{"compound": "monoclinic AlGa3N3As", "space_group": "No. 6", "method": "PBEsol", "lowest optical phonon at the zone centre (negative if imaginary) [cm⁻¹]": 58.39}
{"compound": "tetragonal SnMgNa2Se4", "space_group": "No. 82", "system": "at 1 GPa", "method": "r²SCAN", "remark": "without LO-TO splitting", "top optical phonon [cm-1]": 314}
{"compound": "tetragonal KC2S2", "space_group": "No. 139", "method": "optB88-vdW", "lowest optical phonon at the zone centre (negative if imaginary) [cm⁻¹]": 55.63}
{"compound": "Ta3Cd", "space_group": "Cmmm", "method": "PET-OMAD-S (machine-learned potential)", "remark": "without LO-TO splitting", "top optical phonon [cm-1]": 168}